DFT results

Ca₂TiRuO₆ (#14) by r2SCAN => magnetization M 0.20 μ_B/atom
Ba₃SrNb₂O₉ (#164) by r2SCAN => ε_inf 4.23, lowest optical phonon frequency at Γ -88 cm⁻¹, wavenumber of the highest vibrational mode at the Brillouin zone center with TO–LO splitting 829 cm⁻¹
Hf₃CdN (#63) by r2SCAN => density ρ 12.56 g/cm³, decomposition energy ΔE_d (compound minus competing phases) 2 meV per atom, cohesive energy per atom 5.84 eV/atom, DOS(E_F) 0.52 per eV per atom
ordered Mg₀.₅Hg₀.₅Te (#122) by r²SCANh => total (electronic + ionic) dielectric constant 12.6
Zr₃AlC (#63) by r²SCAN, intrinsic part, bands filled at 300 K => unconventional spin Hall conductivity (r²SCAN, spin polarisation along the spin flow) 28 ħ/e S/cm, spin Hall conductivity σ_SH from the r2SCAN meta-GGA -46 ħ/e S/cm
AuSbF₆ (#2) by r2SCAN => volume 16.4 Å³ per atom
Mg₃FeO₄ (#12), temperature: 300 by r²SCAN+U => four-phonon contribution to the total scattering rate of heat-carrying phonons at 300 K (BTE, r2SCAN+U) 7.2 %, MFP above which phonons contribute half of κ_L at 300 K from the Boltzmann transport equation with r²SCAN+U 45.0 nm
BiMnAlO₅ (#55), gap: HSE06, wavelength: 589, thickness: 500 by r²SCAN+U with independent particles and HSE06's gap => difference in optical absorption threshold between polarizations 0.19 eV, linear absorption coefficient at a wavelength of 589 nm 0.00 per μm, maximum theoretical power conversion efficiency (PCE) of a solar absorber layer 500 nm thick 9.6 %, electronic contribution to the relative permittivity at the independent-particle level 5.60